Calculated properties

When an Al_Si substitution at a Si dangling bond backed by two C and one N, near the interface of nitridated SiO2 on 4H-SiC(11-20) (depth 0.7 Å in 4H-SiC, interface 2) is calculated with TASK (remark: one site in one model; one charge is only metastable; the same calculation in HSE06 missed its lab check), the transition level above valence band of 4H-SiC (+1/0) is -1.98 eV.